Within r2SCAN, an In atom (bonded to 5 O at 2.04 to 2.24 Å) (the higher in coupling of 2 such) in amorphous InGaZnO4 (cooled at 270 K/ps) (defect-free, quenched sample 3) (remark: such values missed their lab check, which had only other elements; a learned potential made the glass) is found to have a ¹¹⁵In NMR quadrupolar coupling parameter C_Q of 359 MHz and a quadrupolar asymmetry parameter ηQ of 0.55.